Computed values

* CaRh6Ge4 (space group P-6m2): DFT (r2SCAN) E_form -0.70 eV per atom
* C₁₀H₁₂N₄O₅S (space group P1, triclinic): r2SCAN+rVV10 incompressibility 20 GPa
* CuWTa₂ (space group P4/mmm, tetragonal): DFT (r2SCAN) Ta–Cu nearest-neighbor distance 2.74 Å, Ta–W nearest-neighbor distance 2.76 Å
* Cd2Sn2As3P (space group C2): r2SCAN+rVV10 shifted to the HSE06 gap calculated E_onset − Eg 0.14 eV, optical absorption edge at 10 μm⁻¹ (direct transitions only) 1.88 eV, absorption coefficient at 589 nm from direct transitions 19 per μm, maximum theoretical PV efficiency for a 0.5-micrometer-thick absorber (direct absorption only) 13.7 %
* Rh₂TaTi (space group P4/mmm, tetragonal): DFT (r2SCAN) 3d-projected electron count per Ti site in the occupied bands 2.7, centroid of the occupied Ti 3d PDOS (EF = 0) -3.02 eV, 5d-projected electron count per Ta site in the occupied bands 3.9, centroid of the occupied Ta 5d PDOS (EF = 0) -2.53 eV, 4d-projected electron count per Rh site in the occupied bands 8.2, centroid of the occupied Rh 4d PDOS (EF = 0) -3.47 eV
* NiMgAs₂O₇ (space group P2₁/c, monoclinic): r2SCAN+U conduction-band effective mass 0.47 m_0
* SnNb₄C₂Sb (space group P-6m2, hexagonal): DFT (r2SCAN) ε′(633 nm) -3.0, ε2 at 633 nm 20
* SrMnGe2S6 (space group C2/c): r2SCAN+rVV10 average Bader volume per Sr atom 18.8 Å3, average Bader volume per Mn atom 15.3 Å3, average Bader volume per Ge atom 13.4 Å3, average Bader volume per S atom 31.0 Å3